DFT results

[HSE06] SrFeSbO5 (space group C2/c): computed band gap Eg = 4.0 eV
[r2SCAN+rVV10] As4Se4(021) surface (space group No. 14): surface energy γ = 0.2 J/m^2
[r2SCAN+rVV10] antiperovskite Sr3SnO (space group Pm-3m), (110) surface: work function = 1.8 eV
[HSE06+D3] Bi4As2Se3 (space group No. 164): ΔEf = -0.2 eV per atom
[the study of doping limits (r2SCAN, against HSE06's band edges)] ZnMgSi2P4 (space group No. 82): n-type dopability limit below the conduction-band minimum (CBM) = -0.154 eV, EF − EV at the p-type doping limit = 0.51 eV
[HSE06] ZrTl2Ge3O9 (space group No. 176), neutral vacant O site (VO), O-rich growth conditions: formation energy E_f = 3.4 eV
[HSE06] double perovskite BiLuSr2O6: computed band gap Eg = 3.6 eV
[r2SCAN] Y6C3I2 (space group C2/m): ΔEf = -0.7 eV per atom
[r2SCAN+rVV10] In4CdAs4S(10-11) surface (space group No. 160): surface energy γ = 0.9 J/m^2
[r2SCAN+rVV10] EuSr3O4(201) surface (space group No. 65): surface energy γ = 0.7 J/m^2
[HSE06] half-Heusler NiYSb: computed minimum direct band gap = 1.54 eV
[r2SCAN] InBa3N (space group No. 221), spin-restricted: crystal density = 5.17 g/cc, cohesive energy (E_coh) = 3.15 eV per atom, electronic DOS g(EF) = 1.311 per eV per atom
[r2SCAN] Be2ZnS3 (space group No. 43): electronic dielectric permittivity εel (r2SCAN meta-GGA) = 5.14
[r2SCAN] KLaTiO4 (space group P4/nmm): crystal density = 4.85 g/cc, E_hull (compound itself excluded from the hull) = -23 meV/atom, cohesive energy (E_coh) = 6.24 eV per atom
[r2SCAN+rVV10] Sr2CN2F2 (space group No. 164): ΔEf = -2.4 eV per atom
[HSE06] SnGa2Te (space group No. 122): ΔEf = -0.2 eV per atom
[r2SCAN+rVV10] La6Ge2SbTe3 (space group C2/m): Wulff shape elongation = 1.01, equilibrium crystal shape (ECS) flatness = 1.024, percentage area of the main crystallographic form in the equilibrium habit = 65 %, average surface energy of the equilibrium crystal shape = 0.69 J/m^2, formation energy at a particle size of 5 nm = -1.374 eV per atom, degree of sphericity of the equilibrium crystal habit = 0.81
[r2SCAN] ScBa2O4 (space group No. 139): cell volume per atom = 17 Å³/atom
[r2SCAN] RuLaBa2O6 (space group No. 12), species: Fe: driving force (−ΔE) for reaction with solid Fe = 1.39 eV per Fe atom, weight gain in the first step of iron uptake = 8.6 %
[HSE06] Mg2Mn2Nb2O9 (space group P-3c1): cell volume per atom = 11 Å³/atom
[HSEsol] Ba24Zr5WO36 (space group P-3) (remark: the magnetic order is undecided): maximum magnetic moment on an individual atom = 0.78 Bohr magnetons, spontaneous magnetization = 0.02 T
[PET-MAD, on structures that it relaxed and DFT didn't] ε1-Cu3Ge(001) surface (remark: on (001), O next to Cu and Ge, H to Cu): H2O dissociation final-state energy EFS (adjacent fragments, ML potential energies and geometries) = -0.09 eV
[r2SCANh] HfC2N4 (space group No. 60): net magnetic moment μ = 0.0 Bohr magnetons per atom
[HSE06] Mg3TeSe2 (space group Cc): computed band gap Eg = 3.2 eV